1. orthorhombic RbTaB2O6 [Pmn2_1, No. 31]: DFT (r2SCAN) conduction-band effective mass along b 0.59 m_0, electron effective mass along the c axis 1.3 m_0, electron effective mass me* along the a direction 2.0 m_0
2. tetragonal ordered Mg0.25Hg0.75Te [I-42m, No. 121]: r2SCAN+rVV10 bulk-to-shear modulus ratio 3.19, longitudinal wave speed cL 2.94 km/s, speed of sound (transverse waves) 1.38 km/s, average sound velocity 1.55 km/s, Debye temp. 142 K, minimum lattice thermal conductivity 0.30 W/mK
3. orthorhombic Sc2GaTe [Cmcm, No. 63]: DFT (r2SCAN) elastic constant C11 123 GPa, elastic constant C12 46.4 GPa, elastic constant C13 51.1 GPa, elastic constant C22 89.2 GPa, elastic constant C23 41.0 GPa, elastic constant C33 129 GPa
4. C14H14Cu2I2N4 [P-1]: r2SCAN+rVV10 shifted to the HSE06 gap principal refractive index at 589 nm (axis inclined 50° to c) 1.86, principal refractive index at 589 nm (57° from a) 2.14, 589 nm refractive index along an indicatrix axis inclined at 36° to b 2.35
5. orthorhombic Ba2Ag5Al5 [Amm2, No. 38]: DFT (r2SCAN) PDOS(EF) of barium 5d orbitals per eV per atom of Ba 0.64, PDOS(EF) of silver 4d orbitals per eV per atom of Ag 0.045, PDOS(EF) of aluminum 3p orbitals per eV per atom of Al 0.34
6. Li2SrGeO4 [P3121]: DFT (r2SCAN) in-plane (ab) electron effective mass 0.53 m_0, electron effective mass along the c axis 0.54 m_0
7. tetragonal SrCa2Ti2O7 [I4/mmm, No. 139]: hybrid DFT (HSE06) theoretical minimum direct energy gap 3.77 eV, theoretical SOC-corrected band gap 3.35 eV
8. tetragonal Co2HfIn [P4/mmm, No. 123]: DFT (r2SCAN) mean net atomic charge of Co from Bader analysis -0.77 e, mean net atomic charge of Hf from Bader analysis 1.43 e, mean net atomic charge of In from Bader analysis 0.11 e